K2CoPt2S4 (space group C2/m) was studied in DFT (r2SCAN), where its density ρ equals 5.20 g/cm³, its signed distance to the hull of all other phases (positive above) equals 38 meV per atom and its cohesion energy equals 4.11 eV atom⁻¹.
Ti3SnO8 (space group Immm) was studied in DFT (r2SCAN), where its density ρ equals 4.98 g/cm³, its signed distance to the hull of all other phases (positive above) equals 37 meV per atom and its cohesion energy equals 6.26 eV atom⁻¹.
Within DFT (r2SCAN), C3 Cr2 Np2 (space group C2/m, No. 12) is found to have a density ρ of 11.48 g/cm³, a signed distance to the hull of all other phases (positive above) of -9 meV per atom, a cohesion energy of 5.73 eV atom⁻¹ and a N(EF) of 0.23 per eV per atom.
Within r²SCAN+rVV10, neodymium diantimonide (space group Cmce, No. 64) is found to have a density ρ of 7.34 g/cm³, a signed distance to the hull of all other phases (positive above) of 2 meV per atom and a N(EF) of 0.25 per eV per atom.